| Compound | Space group | Functional | Remark | Total magnetic moment per atom [μ_B/atom] |
|---|---|---|---|---|
| LiMg4Au5Ge5 | I-4 | DFT (PBEsol) | - | 0.00 |
| YAlSeO6 | P312 | r2SCAN meta-GGA | - | 0.00 |
| ZnGeP2S6 | R3 | r2SCAN+D4 | - | 0.00 |
| LiCdPS3 | Cc | r2SCAN meta-GGA | - | 0.00 |
| Ba2Pt2I | P63/mmc | DFT-LDA | - | 0.00 |
| ThNb2Si2C | P4/mmm | r2SCAN+rVV10 | - | 0.00 |
| K2HfS2F2 | Pbam | r2SCAN+rVV10 | - | 0.00 |
| WTeO5 | P4 | r2SCAN meta-GGA | - | 0.00 |
| germanium disulfide | Cmc21 | r2SCAN meta-GGA | - | 0.00 |
| BaCaGe4 | P6/mmm | DFT (PBEsol) | - | 0.00 |
| Li2RhCu | P-6m2 | r2SCAN meta-GGA | the magnetic order is undecided | 0.05 |
| TaNbCCl2 | P3m1 | r2SCAN+rVV10 | - | 0.00 |
| Ca3Rh2O6 | C2/m | r2SCAN meta-GGA | - | 0.00 |
| Rb2(N3)I | P4/mbm | r2SCAN+rVV10 | - | 0.00 |
| Na2GaAlSi2 | P-6m2 | r2SCAN+rVV10 | - | 0.00 |
| Rb3AuCl2 | P63/mcm | r2SCAN+rVV10 | - | 0.00 |